## rhombohedral SSeW in R3m, two-dimensional crystal, 1-layer
DFT-LDA results
remark: doubtful
electron affinity (EA): 4.2 eV